Simulation summary

ZrTaAlC (zirconium tantalum aluminum carbide) (P6₃mc) by HSE12s → DOS within ~0.2 eV of E_F 0.289 states/eV per atom
Sc4NiCu3 (P4/mmm) by DFT (PBEsol) → DOS within ~0.2 eV of E_F 0.722 states/eV per atom, Voigt–Reuss–Hill shear modulus 44.78 GPa, Hill-averaged Young's modulus 117.4 GPa, elastic stiffness c11 153.9 GPa, elastic stiffness c12 79.31 GPa, elastic stiffness c13 78.95 GPa
Y₃Au₂Ge₄ (yttrium gold germanide) (C2/m), (010) facet, film 8.7 angstroms in thickness by r2SCAN meta-GGA → DOS within ~0.2 eV of E_F 0.333 states/eV per atom
AlTi₄SiC₂ (P6̄m2), (112̄0) facet, film 6.1 angstroms in thickness by HSE12 → DOS within ~0.2 eV of E_F 0.347 states/eV per atom
BaAuGa2 (Cmcm), (001) surface, 3.6 Å film by HSE06 hybrid DFT → DOS within ~0.2 eV of E_F 0.836 states/eV per atom
Nb-Al compound Nb₅Al₃, (101) film, ~11 Å thick, outermost Nb replaced by Ta by DFT-LDA → DOS within ~0.2 eV of E_F 0.900 states/eV per atom
Mg-Ag-In compound Mg₂Ag₃In (P3̄m1) by DFT (PBEsol) → DOS within ~0.2 eV of E_F 0.235 states/eV per atom, Voigt–Reuss–Hill shear modulus 28.44 GPa, Hill-averaged Young's modulus 76.26 GPa, elastic stiffness c11 144.0 GPa, elastic stiffness c12 54.67 GPa, elastic stiffness c13 39.84 GPa
NiSi, (001) film, about 11 Å thick, with Hf for the outermost Ni by r2SCAN meta-GGA → DOS within ~0.2 eV of E_F 0.353 states/eV per atom
ScTiSi (scandium titanium silicide), (001) film, ca. 7 Å thick, in the ordered crystal's own setting by DFT-LDA → DOS within ~0.2 eV of E_F 0.806 states/eV per atom
Y6PdBi2 (P-62m) by r2SCAN+D3(BJ)-ATM → DOS within ~0.2 eV of E_F 1.325 states/eV per atom
Pd₆Cu₅Ge (palladium copper germanide) (Cmmm), (010) facet, film 12.6 angstroms in thickness by DFT (PBEsol) → DOS within ~0.2 eV of E_F 0.323 states/eV per atom
HfCuGe2 (P4/nmm), (101) surface, 6.9 Å film by DFT-LDA → DOS within ~0.2 eV of E_F 0.642 states/eV per atom
Ta-Nb-W-Mo compound TaNbWMo (P4mm), (110) facet, film 9.0 angstroms in thickness by r2SCAN+SOC → DOS within ~0.2 eV of E_F 0.836 states/eV per atom
Zr₂Si (zirconium silicide) (I4/mmm) by mTASK → DOS within ~0.2 eV of E_F 0.531 states/eV per atom
CaLa3Pt2 (Pmc21), (110) surface, 4.3 Å film by r2SCAN meta-GGA → DOS within ~0.2 eV of E_F 0.970 states/eV per atom
SrAg2Zn (R3m), (11-20) surface, 6.8 Å film by DFT-LDA (remark: doubtful: the cells may differ in a second way, such as a distortion that only some of them made, so their differences needn't come from the stated change) → DOS within ~0.2 eV of E_F 0.491 states/eV per atom
Sc-Ir-Zn compound Sc₃Ir₂Zn (P4/mmm) by DFT-LDA (remark: doubtful) → DOS within ~0.2 eV of E_F 0.371 states/eV per atom
Hf-Ni-Zn compound Hf₂Ni₂Zn₃ (C2/m), (100) facet, film 4.1 angstroms in thickness by r2SCAN meta-GGA → DOS within ~0.2 eV of E_F 0.764 states/eV per atom
V-Rh compound VRh₈, (100) film, t_film ≈ 8 Å, surface ∥ parent {110}_cubic, outermost Rh → Ir by DFT-LDA → DOS within ~0.2 eV of E_F 1.220 states/eV per atom
Au₃Sb₂ (gold antimonide), (0001) film, thickness t ≈ 8 Å by r2SCAN meta-GGA → DOS within ~0.2 eV of E_F 0.420 states/eV per atom
Sc-Ir-Ga compound Sc₃Ir₂Ga₄, (001) film, thickness: approx. 14 Å, indexing: ordered cell, substitution: Pb for outermost Ga by rev-vdW-DF2 → DOS within ~0.2 eV of E_F 0.421 states/eV per atom
Y-Nb-Ru compound Y₃NbRu₄ (P4/mmm), (110) facet, film 11.6 angstroms in thickness by HSE06 hybrid DFT → DOS within ~0.2 eV of E_F 0.439 states/eV per atom
FeAl₆Ge₂ (iron aluminum germanide) (P6̄2m), (101̄0) facet, film 11.7 angstroms in thickness by DFT (PBEsol) → DOS within ~0.2 eV of E_F 0.272 states/eV per atom
Ta2AlC (R3m), (11-20) surface, 9.2 Å film by r2SCAN meta-GGA → DOS within ~0.2 eV of E_F 0.442 states/eV per atom